DFT results

Calculations on Hf₂VCN₂ (P3m1) with PET-OMAD-S (machine-learned potential) yield a bulk modulus of 249 GPa.

With PBE, we obtain for RuSe₂ (Pnnm) (in the FeSe₂ lattice) a bulk modulus of 217 GPa.

Calculations on In₃P₂As (C222₁) with GFN1-xTB (tight binding) yield a bulk modulus of 62 GPa.

With MACE-MPA-0+D3(BJ) (machine-learned potential), we obtain for La₂Si₂O₇ (P2₁/m) a bulk modulus of 94 GPa.